Calculations on S$_{i}$ diffusion in TiAlN$_2$ (space group I4$_1$/amd) (S replacing N by kick-out at equilibrium, rate-limiting saddle for three-dimensional diffusion, S first shell 2 N + 1 Al + 1 Ti, Al host atoms displaced off ideal sites) with DFT-r2SCAN yield a nearest S–N separation of 1.67 angstrom, a nearest S–Al separation of 2.02 angstrom, a nearest S–Ti separation of 2.04 angstrom, a separation between S and the nearest non-vacant N site of the ideal lattice of 1.30 angstrom, an off-centre distance of S from the nearest Al vacancy site of 1.3 angstrom and a site-to-site distance d for the S jump of 2.20 angstrom.